Simulation summary

compound & functional & Zr–Cl distance in the transition state, breaking bond [angstrom] & d$_{TS}$(Cl-Al), forming bond [angstrom] & imaginary frequency of the transition state (magnitude, rigid slab) [cm⁻¹] & net Bader charge of the adsorbate at the transition state [e] & zero-point energy contribution to the forward activation barrier [eV] \\
\hline
reaction ZrCl$_4$* + AlH$_2$* → AlH$_2$Cl* + ZrCl$_3$* on Al-terminated D023-ZrAl$_3$(110) & rev-vdW-DF2 & 3.26 & 2.29 & 45 & -1.95 & -0.01 \\